Calculated properties

1. a bilayer of α-In2Se3-type Ga2S3 (fourfold side down) sliding from AbBcA BaAcB to AbBcA CbBaC stacking, sites lettered from the bottom, anions in capitals: r2SCAN+rVV10 (remark: not checked against measurements; the shear stress is rough) peak interlayer shear stress (out of AbBcA BaAcB stacking) 321 MPa